Calculated properties

- tetragonal manganese mononitride (I4/mmm, tetragonal), +2% (001) biaxial strain: PET-OMat-S (machine-learned potential) strain energy per atom 4.988 meV per atom, average in-plane stress (tensile positive) 3.792 GPa
- tetragonal Cu<sub>4</sub>Ti<sub>3</sub> (I4/mmm, tetragonal), -2.4% uniaxial deformation along [001], cell otherwise fixed: EAM (force field) strain energy per atom 3.435 meV per atom, uniaxial stress σ (positive in tension) -3.340 GPa